{"formula": "α-Ti", "sg": "No. 194", "case": "dilute-limit Nb incorporation", "xc": "r2SCAN", "heat of solution of Nb on Ti's site [eV]": 0.37, "heat of solution of Nb on Ti's site at saturation [eV]": 0.37, "change of volume by one atom of Nb on Ti's site [Å³]": 1.2}